First-principles data

| Crystal | System | Theory | Remark | Initial-state O 1s binding-energy shift (relative to its element's mean in the defect-free film) [eV] | Initial-state O 1s binding-energy shift (relative to the same atom without the defect) [eV] |
|---|---|---|---|---|---|
| amorphous multicomponent oxide with In, Ga and Zn cations in a mole ratio of 1:3:2 | O atom (bonded to 2 Ga and 1 Zn; 2.12 Å from the defect) at an O vacancy holding one H (charge +1; as H on metal; the missing O was bonded to 2 Ga and 1 Zn; nearest metals Ga at 1.8 Å, Zn at 2.0 Å, Ga at 2.8 Å, Zn at 3.3 Å and Ga at 3.5 Å) | r2SCAN meta-GGA | not checked against measurements; a learned potential made the glass; includes a lasting rearrangement of the glass; without the cell's charged background, about 0.2 eV higher per unit of positive charge; with the core hole its sign may differ | 0.21 | 0.09 |
| amorphous Ga2O3 | O atom (bonded to 3 Ga; 3.38 Å from the defect) at interstitial H (charge -1; as H on metal; nearest metals Ga at 1.6 Å, Ga at 1.9 Å, Ga at 2.9 Å, Ga at 3.0 Å and Ga at 3.4 Å) | r2SCAN meta-GGA | not checked against measurements; a learned potential made the glass; usually not the lowest form at this charge; includes a lasting rearrangement of the glass; without the cell's charged background, about 0.2 eV higher per unit of positive charge; with the core hole its sign may differ | -0.64 | -0.31 |
| amorphous In-Ga-Zn oxide (In:Ga:Zn = 4:2:3) | O atom (bonded to 2 In and 2 Zn; 2.64 Å from the defect) at an O vacancy (charge +2; the missing O was bonded to 2 In, 1 Ga and 1 Zn; nearest metals In at 2.1 Å, Zn at 2.3 Å, Ga at 2.5 Å, In at 2.7 Å and In at 3.4 Å) | r2SCAN meta-GGA | not checked against measurements; a learned potential made the glass; without the cell's charged background, about 0.2 eV higher per unit of positive charge; with the core hole its sign may differ | 0.53 | 0.51 |
| a-In-Zn-O (cation ratio In:Zn = 1:2) | O atom (bonded to 2 In and 2 Zn; to 3 In and 1 Zn without the defect; 2.94 Å from the defect) at an O vacancy (charge +2; the missing O was bonded to 2 In and 2 Zn; nearest metals In at 2.4 Å, In at 2.4 Å, Zn at 2.5 Å, Zn at 2.5 Å and Zn at 2.8 Å) | r2SCAN meta-GGA | not checked against measurements; a learned potential made the glass; includes a lasting rearrangement of the glass; without the cell's charged background, about 0.2 eV higher per unit of positive charge; with the core hole its sign may differ | -0.45 | -0.10 |
| a-In-Ga-O (cation ratio In:Ga = 1:1) | O atom (bonded to 1 In and 2 Ga; 2.80 Å from the defect) at an O vacancy with one H 4.3 Å away (charge -1; as H on metal; the missing O was bonded to 1 In and 2 Ga; the metals nearest to the vacant site are Ga at 1.6 Å, Ga at 1.7 Å, In at 1.8 Å, Ga at 2.7 Å and Ga at 4.2 Å) | r2SCAN meta-GGA | not checked against measurements; a learned potential made the glass; metals trap two of the electrons, and in HSE06 such forms are almost never as stable as charge +1; without the cell's charged background, about 0.2 eV higher per unit of positive charge; with the core hole its sign may differ | -0.41 | -0.02 |
| amorphous In-Zn oxide (In:Zn = 1:1) | O atom (bonded to 1 In and 3 Zn; 3.75 Å from the defect) at interstitial H (charge +1; as a hydroxyl; nearest metals Zn at 2.5 Å, Zn at 2.6 Å, Zn at 2.6 Å, In at 2.6 Å and In at 2.8 Å) | r2SCAN meta-GGA | not checked against measurements; a learned potential made the glass; without the cell's charged background, about 0.2 eV higher per unit of positive charge; with the core hole its sign may differ | 0.51 | 0.17 |
| a-In-Zn-O (cation ratio In:Zn = 2:1) | O atom (bonded to 1 In and 2 Zn; 1.79 Å from the defect) at interstitial H (charge -1; as a hydroxyl; nearest metals Zn at 2.5 Å, In at 2.6 Å, In at 2.6 Å, Zn at 2.7 Å and In at 2.9 Å) | r2SCAN meta-GGA | not checked against measurements; a learned potential made the glass; it may ionize in a larger cell; metals trap two of the electrons, and in HSE06 such forms are almost never as stable as charge +1; includes a lasting rearrangement of the glass; without the cell's charged background, about 0.2 eV higher per unit of positive charge; with the core hole its sign may differ | 0.12 | 0.40 |
| a-In-Ga-O (cation ratio In:Ga = 1:2) | O atom (bonded to 2 Ga; 3.58 Å from the defect) at an O vacancy (charge +2; the missing O was bonded to 2 In and 1 Ga; nearest metals In at 2.2 Å, In at 2.3 Å, Ga at 2.8 Å, Ga at 3.3 Å and Ga at 3.5 Å) | r2SCAN meta-GGA | not checked against measurements; a learned potential made the glass; includes a lasting rearrangement of the glass; without the cell's charged background, about 0.2 eV higher per unit of positive charge; with the core hole its sign may differ | -1.23 | -0.26 |
| a-Ga-Zn-O (cation ratio Ga:Zn = 2:1) | O atom (bonded to 2 Ga and 1 Zn; 2.99 Å from the defect) at an O vacancy (charge 0; the missing O was bonded to 2 Ga and 2 Zn; nearest metals Zn at 2.1 Å, Ga at 2.2 Å, Ga at 2.2 Å, Zn at 2.3 Å and Ga at 3.5 Å) | r2SCAN meta-GGA | not checked against measurements; a learned potential made the glass; with the core hole its sign may differ | -0.16 | -0.19 |
| amorphous In-Ga oxide (In:Ga = 3:1) | O atom (bonded to 1 In and 2 Ga; 3.72 Å from the defect) at an O vacancy holding one H (charge +1; as H on metal; the missing O was bonded to 4 In; nearest metals In at 2.0 Å, In at 2.2 Å, In at 2.4 Å, In at 2.6 Å and In at 3.3 Å) | r2SCAN meta-GGA | not checked against measurements; a learned potential made the glass; without the cell's charged background, about 0.2 eV higher per unit of positive charge; with the core hole its sign may differ | 0.11 | 0.10 |
| amorphous multicomponent oxide with In, Ga and Zn cations in a mole ratio of 5:1:6 | O atom (bonded to 2 In, 1 Ga and 1 Zn; 3.37 Å from the defect) at an O vacancy with one H 2.6 Å away (charge -1; as H on metal; the missing O was bonded to 2 In and 2 Zn; the metals nearest to the vacant site are In at 1.6 Å, In at 1.9 Å, Zn at 2.6 Å, Zn at 2.7 Å and Zn at 2.9 Å) | r2SCAN meta-GGA | not checked against measurements; a learned potential made the glass; it may ionize in a larger cell; metals trap two of the electrons, and in HSE06 such forms are almost never as stable as charge +1; without the cell's charged background, about 0.2 eV higher per unit of positive charge; with the core hole its sign may differ | -0.25 | -0.36 |
| amorphous multicomponent oxide with In, Ga and Zn cations in a mole ratio of 1:1:2 | O atom (bonded to 1 In, 2 Ga and 1 Zn; 3.16 Å from the defect) at interstitial H (charge -1; as a hydroxyl; nearest metals Zn at 2.5 Å, Ga at 2.5 Å, Zn at 2.6 Å, Ga at 2.7 Å and Zn at 2.8 Å) | r2SCAN meta-GGA | not checked against measurements; a learned potential made the glass; metals trap two of the electrons, and in HSE06 such forms are almost never as stable as charge +1; includes a lasting rearrangement of the glass; without the cell's charged background, about 0.2 eV higher per unit of positive charge; with the core hole its sign may differ | 0.78 | 0.00 |